Relaxed structures from a DFT study of Nb on Si's site at the C core of the 90° Shockley partial in SiC (F-43m)

They can include metastable forms and reference structures, such as a clean host or a free molecule. Learned potentials proposed many of the starting structures, and made any amorphous part.

The defect in the dipole's cell (C288NbSi287, net moment 1 μB), relaxed in r2SCAN:
576
Lattice="15.0888 -15.1411 0.0158 16.9147 15.1411 -0.0209 0 0 12.3218" pbc="T T T"
C 8.447 -7.859 0.01
Si 15.611 -7.252 0.005
C 15.646 -5.362 0.006
C 20.922 -5.396 0.007
Si 22.693 -4.808 0.021
Si 6.599 -4.688 0.008
Si 17.434 -4.736 0.005
C 22.74 -2.931 0.02
C 27.824 -2.901 0.015
C 6.522 -2.799 0.004
C 12.197 -2.818 0
C 17.54 -2.847 0.003
Si 2.869 -2.194 0.01
Si 14.036 -2.195 0.004
C 2.61 -0.307 0.032
C 14.297 -0.312 0.005
Si 0.806 0.323 0.004
Si 6.048 0.361 0.016
C 16.285 2.212 0
C 27.273 2.187 -0.002
Si 18.089 2.841 -0.003
Si 23.567 2.795 0.04
Si 12.827 2.897 0.001
C 18.159 4.733 0.001
C 23.556 4.718 0.006
C 12.87 4.763 0.006
Si 14.632 5.377 0.003
Si 19.956 5.354 0.003
Si 25.362 5.361 -0.005
C 9.34 7.235 -0.002
C 14.636 7.256 0.006
C 19.969 7.254 0
Si 11.102 7.848 0.02
Si 16.4 7.888 0
Si 21.756 7.896 0.001
C 11.075 9.712 0.047
C 16.36 9.776 -0.004
C 21.729 9.796 -0.007
Si 12.817 10.361 0.009
Si 18.125 10.41 -0.008
C 18.025 12.3 -0.015
Si 14.454 12.914 -0.014
Si 24.505 -2.375 0.136
Si 10.916 0.5 0.138
C 25.037 -0.587 0.422
Si 8.815 0.504 1.165
C 26.521 -0.477 1.328
C 9.41 -2.726 1.448
C 13.053 -12.928 1.543
Si 14.816 -12.292 1.548
C 14.74 -10.403 1.547
C 20.031 -10.372 1.53
Si 11.154 -9.765 1.547
Si 16.508 -9.772 1.547
C 11.144 -7.859 1.544
C 16.491 -7.886 1.545
C 21.774 -7.891 1.539
Si 18.261 -7.257 1.545
Si 12.939 -7.239 1.546
C 18.288 -5.378 1.545
C 7.55 -5.286 1.545
C 12.972 -5.342 1.547
Si 20.062 -4.769 1.548
Si 9.369 -4.652 1.506
Si 14.776 -4.725 1.546
C 20.142 -2.893 1.544
C 14.881 -2.834 1.549
Si 16.699 -2.204 1.541
Si 11.34 -2.147 1.527
C 22.198 -0.46 1.51
C 16.943 -0.318 1.528
Si 18.774 0.306 1.501
Si 30.164 0.319 1.511
C 3.26 2.228 1.532
C 13.652 2.22 1.542
C 18.975 2.197 1.529
C 8.45 2.317 1.466
Si 15.431 2.85 1.542
Si 20.815 2.797 1.529
Si 26.316 2.827 1.538
Si 4.982 2.901 1.516
Si 10.202 2.944 1.525
C 15.499 4.737 1.542
C 20.858 4.708 1.54
C 26.282 4.736 1.532
C 10.222 4.792 1.539
Si 6.697 5.395 1.508
Si 11.991 5.378 1.545
Si 17.279 5.368 1.54
C 17.292 7.26 1.54
C 22.67 7.266 1.544
Si 13.746 7.873 1.546
Si 19.072 7.891 1.538
C 13.709 9.752 1.548
C 19.039 9.788 1.534
Si 15.457 10.397 1.536
Si 20.818 10.435 1.533
C 15.361 12.285 1.523
Si 17.102 12.932 1.522
C 16.877 14.824 1.518
Si 23.544 -7.303 1.552
Si 7.547 -7.215 1.555
C 23.534 -5.457 1.563
Si 25.28 -4.844 1.628
C 3.821 -2.81 1.554
Si 21.919 -2.309 1.565
Si 26.93 -2.326 1.564
Si 5.607 -2.141 1.567
C 5.333 -0.256 1.613
C 11.759 -0.297 1.59
Si 3.477 0.343 1.563
Si 13.504 0.329 1.56
C 24.479 2.326 1.613
Si 22.66 5.347 1.553
C 11.989 7.24 1.556
C 25.233 -2.994 1.716
Nb 24.185 0.287 2.007
C 9.093 -0.275 2.894
Si 8.601 -2.1 3.021
C 29.266 -0.33 3.012
Si 21.374 0.231 3.034
Si 27.395 0.28 2.982
Si 7.579 2.943 3.015
C 7.581 4.796 3.043
C 15.714 -12.926 3.087
Si 17.464 -12.287 3.091
C 12.057 -10.411 3.086
C 17.395 -10.405 3.086
Si 13.84 -9.776 3.087
Si 19.15 -9.766 3.081
C 8.447 -7.862 3.094
C 13.826 -7.882 3.085
C 19.129 -7.896 3.084
Si 15.61 -7.255 3.085
Si 20.893 -7.285 3.082
Si 10.243 -7.215 3.082
C 15.645 -5.366 3.085
C 20.896 -5.432 3.09
C 10.259 -5.291 3.07
Si 22.661 -4.864 3.101
Si 12.084 -4.697 3.086
Si 17.43 -4.739 3.085
Si 6.651 -4.63 3.092
C 22.652 -3.046 3.112
C 17.533 -2.851 3.082
C 27.836 -2.9 3.099
C 12.166 -2.801 3.096
C 6.644 -2.664 3.091
Si 2.862 -2.196 3.087
Si 14.026 -2.189 3.091
Si 19.325 -2.234 3.079
C 2.619 -0.306 3.086
C 14.3 -0.307 3.112
C 19.556 -0.342 3.056
Si 0.818 0.324 3.069
Si 10.867 0.347 3.092
Si 16.109 0.323 3.086
C 21.698 2.143 3.083
C 11.018 2.236 3.06
C 16.293 2.211 3.078
C 27.249 2.18 3.055
C 5.823 2.349 3.068
Si 18.097 2.838 3.071
Si 29.042 2.83 3.059
Si 12.793 2.853 3.077
C 12.849 4.733 3.083
C 18.165 4.734 3.077
C 23.554 4.726 3.126
Si 9.344 5.393 3.074
Si 14.621 5.362 3.082
Si 19.963 5.356 3.079
Si 25.367 5.359 3.081
C 9.338 7.245 3.084
C 14.629 7.245 3.084
C 19.98 7.265 3.077
Si 11.106 7.841 3.101
Si 16.396 7.883 3.079
Si 21.772 7.913 3.081
C 11.087 9.693 3.126
C 16.357 9.771 3.075
C 21.761 9.835 3.073
Si 12.82 10.357 3.093
Si 18.121 10.407 3.072
C 18.02 12.297 3.063
Si 14.454 12.918 3.054
Si 6.013 0.499 3.215
Si 23.556 2.823 3.168
Si 24.324 -2.365 3.312
C 23.742 -0.618 3.978
Si 8.106 0.509 4.251
C 22.229 -0.529 4.488
C 8.44 2.318 4.55
C 13.04 -12.934 4.621
Si 14.81 -12.298 4.627
C 14.736 -10.408 4.628
C 20.03 -10.368 4.631
Si 11.153 -9.774 4.626
Si 16.505 -9.775 4.627
C 11.141 -7.867 4.621
C 16.487 -7.89 4.626
C 21.778 -7.889 4.623
Si 18.257 -7.261 4.624
Si 23.547 -7.295 4.641
Si 7.544 -7.22 4.635
Si 12.937 -7.244 4.624
C 18.28 -5.385 4.627
C 23.545 -5.443 4.65
C 7.548 -5.292 4.632
C 12.971 -5.349 4.622
Si 20.052 -4.781 4.627
Si 9.365 -4.656 4.622
Si 14.775 -4.729 4.624
C 20.112 -2.912 4.631
C 3.803 -2.829 4.622
C 14.884 -2.841 4.625
C 9.402 -2.73 4.619
Si 21.876 -2.355 4.636
Si 26.955 -2.284 4.634
Si 16.697 -2.207 4.622
Si 5.572 -2.143 4.627
C 26.715 -0.388 4.551
C 16.941 -0.321 4.621
Si 3.416 0.335 4.645
Si 13.44 0.34 4.648
Si 18.746 0.309 4.603
Si 30.15 0.313 4.571
C 3.253 2.228 4.621
C 13.641 2.221 4.621
C 18.962 2.2 4.612
Si 15.428 2.846 4.617
Si 20.793 2.808 4.615
Si 26.341 2.811 4.631
Si 4.979 2.906 4.62
Si 10.196 2.898 4.599
C 15.496 4.734 4.621
C 20.848 4.716 4.622
C 26.281 4.718 4.616
C 10.218 4.762 4.609
Si 6.699 5.394 4.595
Si 11.986 5.366 4.626
Si 17.278 5.364 4.617
Si 22.648 5.358 4.648
C 11.987 7.231 4.637
C 17.29 7.255 4.618
C 22.664 7.272 4.629
Si 13.747 7.866 4.626
Si 19.07 7.886 4.617
C 13.713 9.742 4.626
C 19.035 9.781 4.611
Si 15.458 10.396 4.614
Si 20.812 10.425 4.612
C 15.363 12.288 4.599
Si 17.104 12.932 4.6
C 16.884 14.825 4.582
Si 25.304 -4.845 4.687
C 25.289 -3.004 4.747
Si 11.296 -2.151 4.651
C 5.16 -0.282 4.681
C 11.578 -0.268 4.695
C 24.562 2.135 4.719
Si 24.971 0.228 5.013
C 7.823 -0.283 5.962
C 10.271 -5.324 6.149
Si 8.318 -2.135 6.093
C 19.607 -0.344 6.118
C 29.358 -0.338 6.124
Si 21.469 0.238 6.075
Si 27.564 0.261 6.085
C 21.686 2.145 6.139
C 5.874 2.254 6.144
Si 7.589 2.93 6.102
C 7.58 4.784 6.129
Si 9.346 5.38 6.149
C 18.026 12.299 6.144
Si 14.468 12.907 6.143
C 15.709 -12.926 6.169
Si 17.459 -12.286 6.171
C 12.054 -10.412 6.168
C 17.395 -10.399 6.168
Si 13.838 -9.776 6.169
Si 19.149 -9.746 6.163
C 8.442 -7.876 6.174
C 13.823 -7.882 6.166
C 19.137 -7.874 6.164
Si 15.608 -7.255 6.167
Si 20.907 -7.261 6.163
Si 10.241 -7.235 6.162
C 15.642 -5.365 6.167
C 20.927 -5.389 6.169
Si 22.702 -4.797 6.187
Si 6.598 -4.689 6.17
Si 12.09 -4.712 6.162
Si 17.428 -4.738 6.166
C 22.754 -2.914 6.192
C 27.844 -2.919 6.171
C 6.521 -2.8 6.166
C 12.194 -2.822 6.161
C 17.528 -2.85 6.167
Si 2.87 -2.194 6.17
Si 14.033 -2.197 6.164
Si 19.323 -2.229 6.161
C 2.612 -0.307 6.192
C 14.295 -0.314 6.165
Si 0.808 0.322 6.163
Si 16.096 0.321 6.154
Si 6.048 0.361 6.178
C 16.285 2.21 6.158
C 27.267 2.158 6.16
C 11.075 2.343 6.154
Si 18.088 2.839 6.154
Si 23.536 2.751 6.215
Si 29.044 2.833 6.152
Si 12.828 2.896 6.161
C 18.158 4.732 6.16
C 23.549 4.683 6.18
C 12.87 4.761 6.166
Si 25.351 5.336 6.16
Si 14.632 5.376 6.163
Si 19.954 5.352 6.162
C 9.342 7.232 6.16
C 14.637 7.254 6.166
C 19.967 7.253 6.16
Si 11.106 7.842 6.182
Si 16.4 7.887 6.159
Si 21.754 7.895 6.165
C 11.084 9.701 6.211
C 16.36 9.775 6.155
C 21.728 9.795 6.156
Si 12.825 10.351 6.168
Si 18.125 10.409 6.152
Si 24.523 -2.322 6.321
Si 10.916 0.499 6.299
C 25.084 -0.5 6.81
Si 8.815 0.503 7.326
C 26.602 -0.493 7.492
C 9.409 -2.729 7.609
C 8.45 2.316 7.627
C 13.053 -12.933 7.704
Si 14.815 -12.294 7.709
C 14.739 -10.405 7.708
C 20.032 -10.371 7.691
Si 11.132 -9.799 7.709
Si 16.507 -9.772 7.707
C 11.13 -7.882 7.705
C 16.491 -7.886 7.706
C 21.777 -7.889 7.7
Si 12.93 -7.251 7.707
Si 18.262 -7.254 7.705
Si 23.548 -7.302 7.712
Si 7.544 -7.224 7.716
C 23.543 -5.456 7.722
C 12.965 -5.35 7.708
C 18.291 -5.373 7.706
C 7.548 -5.292 7.706
Si 20.066 -4.76 7.708
Si 9.367 -4.656 7.667
Si 14.771 -4.729 7.708
C 20.145 -2.876 7.704
C 3.819 -2.81 7.715
C 14.875 -2.837 7.711
Si 21.921 -2.283 7.717
Si 26.965 -2.334 7.719
Si 16.691 -2.206 7.705
Si 5.606 -2.142 7.728
Si 11.339 -2.149 7.688
C 22.161 -0.391 7.66
C 16.929 -0.319 7.694
Si 3.476 0.343 7.724
Si 13.503 0.328 7.721
Si 18.75 0.307 7.669
Si 30.175 0.314 7.67
C 3.26 2.228 7.694
C 13.652 2.219 7.703
C 18.962 2.197 7.692
Si 26.268 2.731 7.705
Si 15.431 2.849 7.702
Si 20.796 2.801 7.695
Si 4.983 2.901 7.677
Si 10.203 2.943 7.686
C 15.499 4.736 7.703
C 20.849 4.708 7.701
C 26.244 4.671 7.694
C 10.223 4.79 7.7
Si 22.654 5.332 7.721
Si 6.698 5.396 7.669
Si 11.992 5.375 7.706
Si 17.278 5.367 7.701
C 11.992 7.235 7.718
C 17.291 7.259 7.701
C 22.667 7.257 7.705
Si 13.748 7.87 7.709
Si 19.071 7.891 7.699
C 13.713 9.748 7.71
C 19.038 9.788 7.695
Si 15.46 10.395 7.697
Si 20.817 10.436 7.694
C 15.368 12.281 7.685
Si 17.106 12.931 7.684
C 16.885 14.822 7.677
Si 25.292 -4.846 7.783
C 5.332 -0.256 7.774
C 11.759 -0.299 7.751
C 24.38 2.109 7.804
C 25.263 -3.002 7.867
Si 23.907 0.228 8.029
C 9.093 -0.276 9.054
Si 27.418 0.272 9.115
C 15.714 -12.926 9.248
C 12.053 -10.416 9.246
C 17.396 -10.404 9.247
Si 13.837 -9.778 9.246
Si 19.151 -9.764 9.242
C 13.825 -7.884 9.246
C 19.132 -7.892 9.244
Si 15.609 -7.255 9.246
Si 20.895 -7.281 9.242
Si 10.237 -7.224 9.242
C 15.645 -5.366 9.246
C 20.902 -5.424 9.247
C 10.256 -5.297 9.23
Si 12.081 -4.7 9.247
Si 17.431 -4.737 9.245
C 22.672 -3.031 9.25
C 17.533 -2.85 9.244
Si 2.861 -2.196 9.249
Si 19.324 -2.228 9.242
Si 8.6 -2.101 9.181
C 2.618 -0.306 9.249
C 19.547 -0.339 9.223
C 29.284 -0.333 9.171
Si 0.817 0.324 9.232
Si 21.342 0.261 9.192
C 11.018 2.235 9.221
C 16.29 2.211 9.242
C 27.249 2.172 9.216
C 5.823 2.349 9.229
Si 18.093 2.839 9.238
Si 29.036 2.826 9.216
Si 7.579 2.943 9.175
Si 12.794 2.853 9.238
C 12.85 4.732 9.246
C 18.163 4.734 9.24
C 7.581 4.796 9.203
Si 25.353 5.337 9.24
Si 9.345 5.393 9.235
Si 14.621 5.362 9.244
Si 19.96 5.357 9.242
C 9.34 7.244 9.244
C 14.629 7.245 9.248
C 19.978 7.265 9.239
Si 16.396 7.883 9.242
Si 21.77 7.913 9.24
C 16.356 9.771 9.239
C 21.76 9.835 9.232
Si 18.121 10.407 9.234
C 18.02 12.297 9.226
Si 14.462 12.918 9.218
Si 17.465 -12.287 9.252
C 8.442 -7.876 9.253
Si 22.668 -4.857 9.253
Si 6.65 -4.631 9.251
C 27.846 -2.904 9.266
C 12.164 -2.803 9.258
C 6.643 -2.665 9.251
Si 14.024 -2.19 9.254
C 14.297 -0.307 9.276
Si 10.866 0.347 9.253
Si 16.105 0.323 9.253
C 21.663 2.154 9.257
Si 23.533 2.767 9.33
C 23.547 4.691 9.279
Si 11.109 7.838 9.261
C 11.093 9.688 9.285
Si 12.824 10.356 9.256
Si 24.354 -2.363 9.412
Si 6.012 0.5 9.376
C 23.84 -0.526 9.859
Si 8.106 0.509 10.411
C 22.315 -0.515 10.571
C 26.742 -0.366 10.691
Si 30.143 0.313 10.735
C 8.44 2.318 10.71
C 16.88 14.826 10.748
C 13.039 -12.933 10.78
Si 14.81 -12.298 10.786
C 14.737 -10.407 10.787
C 20.03 -10.368 10.791
Si 11.155 -9.77 10.786
Si 16.506 -9.774 10.787
C 11.143 -7.864 10.781
C 16.489 -7.888 10.786
C 21.777 -7.889 10.782
Si 18.259 -7.258 10.784
Si 23.547 -7.295 10.798
Si 7.544 -7.219 10.792
Si 12.939 -7.242 10.784
C 18.286 -5.379 10.786
C 23.542 -5.443 10.804
C 7.548 -5.291 10.79
C 12.973 -5.347 10.782
Si 20.059 -4.774 10.785
Si 25.299 -4.844 10.834
Si 9.365 -4.655 10.782
Si 14.777 -4.727 10.785
C 20.133 -2.9 10.783
C 3.803 -2.829 10.783
C 14.887 -2.839 10.786
C 9.402 -2.729 10.779
Si 21.905 -2.343 10.773
Si 26.947 -2.269 10.789
Si 11.296 -2.151 10.812
Si 16.701 -2.205 10.786
Si 5.572 -2.142 10.788
C 5.16 -0.282 10.843
C 16.945 -0.319 10.787
Si 3.415 0.335 10.807
Si 13.439 0.34 10.811
Si 18.753 0.311 10.774
C 3.253 2.228 10.782
C 13.64 2.221 10.783
C 18.959 2.203 10.782
Si 15.428 2.846 10.781
Si 20.789 2.813 10.788
Si 26.344 2.823 10.784
Si 4.978 2.907 10.78
Si 10.196 2.898 10.76
C 15.496 4.735 10.783
C 20.847 4.719 10.787
C 26.284 4.726 10.775
C 10.218 4.763 10.771
Si 6.699 5.394 10.754
Si 11.986 5.367 10.788
Si 17.278 5.365 10.781
Si 22.649 5.359 10.797
C 11.987 7.233 10.8
C 17.29 7.256 10.781
C 22.664 7.274 10.782
Si 13.746 7.868 10.79
Si 19.07 7.887 10.779
C 13.711 9.745 10.793
C 19.035 9.781 10.773
Si 15.457 10.399 10.779
Si 20.812 10.425 10.772
C 15.36 12.29 10.768
Si 17.103 12.933 10.765
C 25.274 -3 10.877
C 11.577 -0.268 10.856
C 24.565 2.154 10.873
Si 24.982 0.269 11.038
C 7.824 -0.283 12.122
Si 21.562 0.236 12.238
Si 27.537 0.29 12.242
C 15.708 -12.925 12.33
Si 17.458 -12.286 12.332
C 12.062 -10.4 12.328
C 17.395 -10.399 12.328
Si 13.843 -9.771 12.328
Si 19.148 -9.747 12.323
C 13.828 -7.876 12.327
C 19.135 -7.876 12.325
Si 20.904 -7.265 12.323
Si 10.247 -7.224 12.322
C 10.274 -5.316 12.31
Si 12.094 -4.708 12.322
Si 19.342 -2.227 12.32
Si 8.318 -2.134 12.253
C 19.65 -0.343 12.271
C 29.333 -0.331 12.295
Si 16.099 0.323 12.316
C 21.72 2.149 12.304
C 5.874 2.254 12.305
C 11.074 2.345 12.315
Si 29.052 2.844 12.309
Si 7.589 2.93 12.263
C 7.58 4.785 12.289
Si 9.345 5.382 12.309
